Computed values

At the ωB97M-V//PBE0-D3(BJ) level, the gas-phase reaction GaBr3(py) → GaBr3 + pyridine (py: pyridine) (remark: this method missed its lab check) shows a Gibbs energy of reaction at 500 K and 1 bar of 52 kJ/mol and a Gibbs energy of reaction at 700 K and 1 bar of 17 kJ/mol.
According to ωB97M-V//PBE0-D3(BJ), the gas-phase reaction SiCl3(NEtMe) → SiCl3(NHMe) + C2H4 (remark: not checked against measurements) has a Gibbs energy of reaction at 500 K and 1 bar of -6 kJ/mol and a Gibbs energy of reaction at 700 K and 1 bar of -40 kJ/mol.